Computed values

We ran HSE06 on MgSiAsP [I212121] and found that its calculated band gap Eg is 1.89 eV.
We ran PET-OMat-S (machine-learned potential) on ordered Hg0.5Zn0.5SnSb2 [I-4] (remark: without LO-TO splitting) and found that its ω_max(Γ) is 174 1/cm.
We ran SevenNet-l3i5 (machine-learned potential) on Ca3YSc2Pt6 [C2] and found that its isotropic aggregate VS is 1.615 km s⁻¹ and its Debye temperature ΘD from the average sound velocity is 195.1 K.
When ordered Mg0.25Cd0.75Te0.5S0.5 [Fmm2] is calculated with HSE06, the max. Γ phonon freq. (computed cell) is 311.8 1/cm and the enthalpy of mixing ΔH_mix from the I-42m end members MgCd3Te4 and MgCd3S4 is 42.19 meV per atom.